First-principles data

Crystal, Case, Functional, Remark, Highest harmonic wavenumber of H [cm-1], Bader charge of H [e]
H interstitial in 3:1:2 (In:Ga:Zn) amorphous In-Ga-Zn oxide, "H bound to a pair of Zn atoms at distances of 1.64 and 1.79 Å, q = -1, no O closer to H than the one at 2.77 Å", r²SCAN, a learned potential made the glass; this method's wavenumbers just missed their lab check, 1487, -0.42
H_i in a-Ga-Zn-O (Ga:Zn = 2:1), "q = -1, H–Ga = 1.58 Å, H–Zn = 1.90 Å, nearest O at 2.49 Å from H", r²SCAN, a learned potential made the glass; this method's wavenumbers just missed their lab check, 1812, -0.42